Computed values

With r²SCAN, we obtain for P$_\text{O}$ in zinc monoxide (N↑ − N↓ equivalent to 1 μB at q = +6 and 0 μB at q = +5) (remark: it has rearranged away from the named sites; the same atoms are lower as another defect; an unsure charge correction; one charge would lose its carrier to a band; such values missed their lab check) a Franck–Condon relaxation energy in charge state +5 after a vertical transition from charge state +6 of 0.86 eV.